Ta2GaC MAX phase [#194], Ir replacing Ta, 1 of 16 replaced; WC; DOS within ~0.4 eV of E_F: 0.366 states/eV per atom
Ti3Al2 [R-3m], neutral Ti vacancy (next to 6 Al and 8 Ti), 35-atom cell; DFT-r2SCAN; DOS within ~0.4 eV of E_F: 0.653 states/eV per atom; spin polarization ratio near the Fermi energy: -3.27 %; net magnetic moment of the simulation cell (spin only): 12.9 Bohr magnetons; max. atomic spin moment m_s: 1.018 Bohr magnetons
LaYBi2 [#166], Ge replacing Bi, 1 of 14 replaced; DFT-PBEsol; DOS within ~0.4 eV of E_F: 0.294 states/eV per atom
CaAg2Si2 [#139], neutral vacancy on the Ca sublattice, 25-atom supercell; DFT-r2SCAN; DOS within ~0.4 eV of E_F: 0.345 states/eV per atom